HSE predicts that monoclinic FeCr2S4 in C2/m has a calculated band gap Eg of 1.58 eV. HSE predicts that CrWO6 in P21/c has a calculated band gap Eg of 3.70 eV. r2SCAN+U predicts that monoclinic CaNdNiTaO6 in P21 (remark: 4f levels left out) has a calculated band gap Eg of 4.13 eV. DD-RSH-CAM gives monoclinic V2O5 in C2/m a calculated band gap Eg of 4.43 eV. As measured, V2O5 (Pmmn) has a band gap of 2.1 eV. r²SCAN predicts that orthorhombic TaMoB3 in Cmcm has a calculated band gap Eg of 0.00 eV. DD-r2SCANH predicts that monoclinic MgSc4Al6O16 in C2/m has a calculated band gap Eg of 7.78 eV. HSE gives triclinic Tl2WO6 in P-1 a calculated band gap Eg of 2.30 eV. HSE predicts that trigonal AgF3 in P3221 has a calculated band gap Eg of 1.94 eV. HSE06 with spin-orbit coupling predicts that stannite Cu2CdSiTe4 in I-42m has a calculated band gap Eg of 1.06 eV. DD-r2SCANH gives chalcopyrite BeSiN2 a calculated band gap Eg of 5.89 eV. HSE gives monoclinic Na2Si6O13 in C2/c a calculated band gap Eg of 6.62 eV. HSE predicts that rhombohedral Y7IrO12 in R-3 has a calculated band gap Eg of 4.04 eV. HSE gives rhombohedral RbYO2 in R-3m a calculated band gap Eg of 5.16 eV. HSE gives rhombohedral BaSr3Te2Se2 in R3m a calculated band gap Eg of 2.47 eV. r2SCAN+rVV10 gives orthorhombic TlGaCl6 in P21212 a calculated band gap Eg of 1.31 eV. r²SCAN gives orthorhombic W4Al3B4 in Immm a calculated band gap Eg of 0.00 eV. r2SCAN+rVV10 gives LaSiTe3 in P21/c a calculated band gap Eg of 1.66 eV. HSE predicts that tetragonal Sr4Al5SiAsO12 in I-4 has a calculated band gap Eg of 2.24 eV. r2SCAN+rVV10 predicts that NaLiZnGa2Te5 in P212121 has a calculated band gap Eg of 1.43 eV. HSE06+D3 gives orthorhombic Cs3CaMgZnAs3 in Aem2 a calculated band gap Eg of 1.69 eV. HSE predicts that monoclinic Zr4O11H6 in C2 has a calculated band gap Eg of 5.40 eV. HSE gives Ca2TeSe in Pmmn a calculated band gap Eg of 2.32 eV. r2SCAN+rVV10 predicts that rhombohedral SnGe4O(AsO4)6 in R-3 has a calculated band gap Eg of 3.57 eV. HSE predicts that tetragonal Cs5As3O10 in P41212 has a calculated band gap Eg of 5.38 eV. DD-RSH-CAM predicts that monoclinic K2S2O7 in C2/c has a calculated band gap Eg of 10.88 eV. r2SCAN+rVV10 predicts that Rb4Lu3BiO8 in P63/mmc has a calculated band gap Eg of 3.02 eV. DD-r2SCANH with spin-orbit coupling predicts that InGaS2 in Pmn21 has a calculated band gap Eg of 3.07 eV. r²SCAN gives trigonal KTa4W8N16 in P-3m1 a calculated band gap Eg of 0.00 eV. HSE06+D3 predicts that monoclinic Cd5H2F12 in C2/m has a calculated band gap Eg of 5.46 eV. r²SCAN gives Ba24AgIn16P31 in P1 a calculated band gap Eg of 0.88 eV. r2SCAN+rVV10 predicts that tetragonal CuSbAs2 in I-42d has a calculated band gap Eg of 0.00 eV. HSE gives monoclinic AgGaP2S6 in P21 a calculated band gap Eg of 2.05 eV.